Crystal & Space group & Theory & Remark & Result \\
\hline
Rh$_3$Be$_2$As & P$\bar{3}$m1 & DFT (r2SCAN) & - & average volume per atom 12.0 A^3/atom \\
CuCoO(AsO4) & P-1 & r2SCAN+U+rVV10 & the magnetic order is undecided & maximum magnetic moment on an individual atom 2.99 μ_B; magnetization 0.00 T; magnitude of the spin polarization at the Fermi level 0.00 %; energy gain of the FM state over the most stable alternative spin configuration -53 meV per magnetic atom \\